HSE06 run on oxygen vacancy with incorporated hydrogen near the interface between amorphous Al2O3 and the amorphous InGaZnO4 beneath it, in the amorphous Al2O3, 1.2 Å away from interface 1 (remark: one site in one model; includes a wider rearrangement of the stack; a lower structure may be missing; the passivant doesn't stay bonded at the defect; binding against interstitial H probably comes from the glass's unlike sites, not an attraction; not checked against measurements) finished: binding energy (positive if bound) relative to interstitial H 5.2 Å into the amorphous Al2O3 (Fermi level at mid-gap of amorphous InGaZnO4) = 0.56 eV